Calculated properties

the O⁻ + MoO⁺ ion-pair channel of gas-phase MoO2 under electron impact was studied in r2SCAN-D4//ωB97X-D3(BJ) (remark: not checked against measurements; a ground state's spin is unsure), where its thermochemical onset at 0 K equals 12.74 eV.
Within r2SCAN-D4//ωB97X-D3(BJ), the dissociative (e,2e) reaction of gas-phase SiOCl leading to neutral SiCl and the O⁺ ion (remark: not checked against measurements) is found to have a thermochemical onset at 0 K of 19.51 eV.
the gas-phase dissociative electron attachment e⁻ + BMe3(NH3) → BMe2(NH3)⁻ (as loosely held pieces) + CH3 was studied in CCSD(T)//ωB97X-D3(BJ) (remark: not checked against measurements), where its thermochemical onset at 0 K equals 4.53 eV.
Within B2GP-PLYP-D3(BJ)//ωB97X-D3(BJ), the gas-phase dissociative ionization e⁻ + i-C3F7OCH3 → (CF3)2CFOCH2⁺ + H + 2 e⁻ (parent molecule: heptafluoroisopropyl methyl ether) (remark: this method's mean absolute error is over its lab check's limit) is found to have a thermochemical onset at 0 K of 12.11 eV.
Within B2GP-PLYP-D3(BJ)//ωB97X-D3(BJ), dissociative electron ionisation of an isolated Mg(O2CH)2 molecule into Mg(O2CH)⁺, neutral O2CH and 2 outgoing electrons (remark: not checked against measurements) is found to have a thermochemical onset at 0 K of 12.76 eV.
the gas-phase dissociative electron attachment e⁻ + NEt → C2H5⁻ + N (parent molecule: ethylnitrene) was studied in ωB97M-V//ωB97X-D3(BJ) (remark: not checked against measurements), where its thermochemical onset at 0 K equals 3.43 eV.
the gas-phase electron-impact dissociative ionization e + Nb(O)H → NbH⁺ + O + 2e was studied in CCSD(T)//ωB97X-D3(BJ) (remark: not checked against measurements; a large triples correction), where its thermochemical onset at 0 K equals 14.81 eV.
the gas-phase dissociative electron attachment e⁻ + TiEtCl3 → TiCl3 + C2H5⁻ was studied in PBE0-D3(BJ)//ωB97X-D3(BJ) (remark: not checked against measurements), where its thermochemical onset at 0 K equals 2.42 eV.
Within r2SCAN-D4//ωB97X-D3(BJ), the gas-phase ion-pair formation e⁻ + MgCl(NH2) → MgCl⁺ + NH2⁻ + e⁻ (remark: not checked against measurements) is found to have a thermochemical onset at 0 K of 10.56 eV.
the gas-phase dissociative ionization e⁻ + ZrCp2Cl → ZrCp2⁺ + Cl + 2 e⁻ was studied in PBE0-D3(BJ)//ωB97X-D3(BJ) (remark: not checked against measurements), where its thermochemical onset at 0 K equals 10.40 eV.
dissociative electron attachment to gas-phase WCl5(C2H4) producing WCl5⁻ and C2H4 was studied in r2SCAN-D4//ωB97X-D3(BJ) (remark: not checked against measurements), where its thermochemical onset at 0 K equals -2.78 eV.
the gas-phase dissociative ionization e⁻ + InMe(NCO) → InMe⁺ + NCO + 2 e⁻ was studied in CCSD(T)//ωB97X-D3(BJ) (remark: not checked against measurements), where its thermochemical onset at 0 K equals 10.00 eV.
Within B2GP-PLYP-D3(BJ)//ωB97X-D3(BJ), the gas-phase dissociative ionization e⁻ + tBuF → CH3CF(CH2)CH3 + H⁺ + 2 e⁻ (parent molecule: tert-butyl fluoride) (remark: this method's mean absolute error is over its lab check's limit) is found to have a thermochemical onset at 0 K of 17.88 eV.
the dissociative (e,2e) reaction of gas-phase SiCl(NH3) leading to neutral Si(NH3) and the Cl⁺ ion was studied in r2SCAN-D4//ωB97X-D3(BJ) (remark: not checked against measurements), where its thermochemical onset at 0 K equals 17.34 eV.
the electron-induced heterolytic dissociation FeH(CO)4 → FeH(CO)3⁻ + CO⁺ in the gas phase was studied in r2SCAN-D4//ωB97X-D3(BJ) (remark: not checked against measurements; the double hybrid and the other functionals disagree; a ground state's spin is unsure), where its thermochemical onset at 0 K equals 13.57 eV.
the gas-phase dissociative ionization e⁻ + B2Cl4 → BCl2⁺ + BCl2 + 2 e⁻ (parent molecule: diboron tetrachloride) was studied in ωB97M-V//ωB97X-D3(BJ) (remark: not checked against measurements), where its thermochemical onset at 0 K equals 11.62 eV.